Computed values

When Zr2Mo2C3 (C2/m) is calculated with r²SCAN, at 300 K with vibrations, the volume at 300 K with vibrations by r2SCAN is 13.25 Å³ per atom.

When the (100) surface of La2ZnO4 (P42/ncm) is calculated with r²SCAN, the surface energy is 1.0 J/m².

When Gd3MgRu2 (P4/mmm) is calculated with r²SCAN, the formation energy is -0.2 eV per atom.

When NaScP2S6 (Fdd2) is calculated with HSE06, the volume is 26 Å³ per atom.

When the (001) facet of Nb5S2 (I4/mmm) is calculated with r²SCAN, the work function is 4.2 eV.

We ran r²SCAN on Cl_i in Ti3ZnN (Cmcm) (remark: with one N atom pushed out of its site, with the framework broken) and found that its binding energy of one added Cl atom is -1.48 eV.

We ran r²SCAN+rVV10 on the (001) surface of Ba2CdGe2O7 (P-421m) (remark: about 2.8 eV more on a face of like energy; a learned potential puts a cut that couldn't be used 0.10 J/m² lower) and found that its semilocal electron affinity is 0.28 eV and its semilocal ionisation energy is 3.74 eV.

When the (210) surface of Ta3Ga2N (P4132) is calculated with r²SCAN+rVV10, the work function is 4.2 eV.

When the (010) surface of MoAlB MAB phase (Cmcm) (slab: large) is calculated with BEEF-vdW, on RPBE's structures, the adsorption energy of C by BEEF-vdW is 1.60 eV, the adsorption energy of O by BEEF-vdW is -1.71 eV and the adsorption energy of C less that of O by BEEF-vdW is 3.308 eV.

When PbGeSe2 (Pmc21) is calculated with HSE06, the theoretical band gap is 0.7 eV.

We ran r²SCAN+rVV10 on the (103) surface of Sr2Sb2O7 (Imma) (remark: may be polar) and found that its surface energy is 1.7 J/m².

We ran r²SCAN on V_Ga^0 in MgPt2Ga2 (Pmmn) (Ga-rich growth conditions) and found that its formation energy is 1.5 eV.

When Ti2WIn (Fm-3m) is calculated with r²SCAN+rVV10, the density is 9.66 g/cm³, the energy above competing phases is 104 meV/atom, the cohesive energy is 5.34 eV/atom and the states at Fermi level is 0.70 per eV per atom.

When the (010) facet of Au3Ga(NO2)4(NO3)16 (P-1) is calculated with r²SCAN+rVV10, the surface energy is 0.2 J/m².

When ScTi2N3 (Immm) (wavelength: 633, thickness: 10) is calculated with r²SCAN, for the best-conducting or the mean polarisation, the energy of the lowest plasmon for the best-conducting or the mean polarisation is 2.18 eV.

We ran r²SCAN+rVV10 on barium tritelluride (BaTe3) (P-421m) and found that its energy of the cheapest swap of two unlike atoms is 2.49 eV.